Ga2AlAs3 (I-4m2) was studied in DD-RSH-CAM, where its calculated smallest direct gap equals 1.705 eV.
Within LDA, Pb2Fe2OS2F2 (I4/mmm) (-1% biaxial strain in the (001) plane) is found to have a net spin moment of 0.79 μB/atom.